Calculated properties

[mBEEF] SrZrPd2(110) surface (P4/mmm), 4.8 Å film (remark: doubtful: it includes the strain energy of another functional's geometry): γ_surf = 0.78 J m⁻²
[GGA-PBEsol] WHg2TlF6(001) surface (Immm), 9.7 Å film: γ_surf = 0.05 J m⁻²
[HSE] CuTiGe(100) surface (I4/mmm), 10.8 Å film (remark: doubtful: it includes the strain energy of another functional's geometry): γ_surf = 2.25 J m⁻²
[DFT-LDA] TiNiSi2(101) surface (P4/nmm), 9.8 Å film (remark: doubtful: it includes the strain energy of another functional's geometry): γ_surf = 2.34 J m⁻²
[HSE] Rb2LiAlH6(110) surface (Fm-3m), 11.3 Å film: γ_surf = 0.33 J m⁻²
[DFT-LDA] ZrSnO4(001) surface (C2/c), 3.8 Å film (remark: doubtful: it includes the strain energy of another functional's geometry): γ_surf = 1.18 J m⁻²
[r²SCAN] Fe2PdNi6 (C2/m), (001) surface, 21.4 Å film (remark: doubtful: it includes the strain energy of another functional's geometry): γ_surf = 2.76 J m⁻²
[r2SCAN+SOC] Ca6PdBi2 (P-62m), (10-10) surface, 21.7 Å film (remark: doubtful: it includes the strain energy of another functional's geometry): γ_surf = 0.52 J m⁻²
[r²SCAN] TaMn2B4(010) surface (Immm), 6.2 Å film (remark: doubtful: it includes the strain energy of another functional's geometry): γ_surf = 3.46 J m⁻²
[r²SCAN] GaAl3As2Sb2(11-20) surface (P3m1), 4.2 Å film: γ_surf = 0.49 J m⁻²
[HSE] Y5Au4Al(101) surface (P4/mmm), 10.5 Å film (remark: doubtful: it includes the strain energy of another functional's geometry): γ_surf = 1.37 J m⁻²
[r²SCAN] Zr2RhAu6(001) surface (C2/m), 18.7 Å film: γ_surf = 1.55 J m⁻²
[DFT-LDA] thorium disulfide (ThS2) (Fm-3m), (311) facet, 11.9 Å film (remark: doubtful: it includes the strain energy of another functional's geometry): γ_surf = 1.12 J m⁻²
[r2SCAN+D3(BJ)] PtAs (P63/mmc), (10-10) surface, 10.1 Å film (remark: doubtful: it includes the strain energy of another functional's geometry): γ_surf = 0.97 J m⁻²
[optB88-vdW] LaIr2Al2 (P4/nmm), (100) surface, 12.8 Å film (remark: doubtful: it includes the strain energy of another functional's geometry): γ_surf = 1.67 J m⁻²
[N12] Mg2CdZn2Se5 (Imm2), (100) surface, 4.1 Å film (remark: doubtful: it includes the strain energy of another functional's geometry): γ_surf = 0.25 J m⁻²
[HSE03] Ti5Te(100) surface (Cmmm), 8.1 Å film (remark: doubtful: it includes the strain energy of another functional's geometry): γ_surf = 1.59 J m⁻²
[HISS] Hf3ZrIn3(0001) surface (P6_3/m), 5.0 Å film (remark: doubtful: it includes the strain energy of another functional's geometry): γ_surf = 1.32 J m⁻²
[r²SCAN] NaMoF6(001) surface (Fm-3m), 12.6 Å film: γ_surf = 0.01 J m⁻²
[SCAN] Mg5STe4(100) surface (I-4m2), 9.0 Å film (remark: doubtful: it includes the strain energy of another functional's geometry): γ_surf = 0.40 J m⁻²
[HSE] NbPd8(100) surface (I4/mmm), 4.1 Å film (remark: doubtful: it includes the strain energy of another functional's geometry): γ_surf = 1.77 J m⁻²
[GGA-PBEsol] Co4NiAl5 (P4/mmm), (110) surface, 6.0 Å film: γ_surf = 2.31 J m⁻²
[HSE] Ag2NiGaF8(010) surface (Cmmm), 7.4 Å film (remark: doubtful: it includes the strain energy of another functional's geometry): γ_surf = 0.11 J m⁻²
[vdW-DF-C09] Pd4AuIn(100) surface (C2/m), 8.4 Å film (remark: doubtful: it includes the strain energy of another functional's geometry): γ_surf = 2.01 J m⁻²
[GGA-PBEsol] Ti2ZnO(001) surface (Cmcm), 10.3 Å film: γ_surf = 1.54 J m⁻²
[HSE] La2Pt2Au(101) surface (P4/mbm), 12.1 Å film (remark: doubtful: it includes the strain energy of another functional's geometry): γ_surf = 1.05 J m⁻²
[PET-OMat-S (machine-learned potential)] MnNiGe(001) surface (Pnma), 14.0 Å film: γ_surf = 1.67 J m⁻²
[r²SCAN] Al5As3Sb2(010) surface (Cm), 8.3 Å film: γ_surf = 0.71 J m⁻²
[GGA-PBEsol] Ni5Si(010) surface (Cmmm), 5.1 Å film: γ_surf = 2.62 J m⁻²
[r2SCAN+D3(BJ)-ATM] In2VO5(001) surface (Cmcm), 15.4 Å film: γ_surf = 0.92 J m⁻²
[r²SCAN] Zr2Nb2C3(001) surface (C2/m), 16.0 Å film: γ_surf = 2.30 J m⁻²
[MS-PBEl] Co4Ni(100) surface (C2/m), 3.5 Å film (remark: doubtful: it includes the strain energy of another functional's geometry): γ_surf = 2.55 J m⁻²